Within LDA, AgTaO3 in Pm-3m (+4.5% biaxial strain in the (001) plane, other dimensions held) is found to have an electron effective mass of 0.32 electron masses.
Within LDA, ordered Hf0.25Zr0.75O2 in C222 (ε_biax = +3% in the (100) plane) is found to have an electron effective mass of 0.64 electron masses.
Within r2SCAN, aktashite (Cu6Hg3As4S12) is found to have an electron effective mass of 0.12 electron masses.
ordered BiI0.5Br0.5 in Cm was studied in PBE+D3(BJ), where its electron effective mass equals 0.23 electron masses.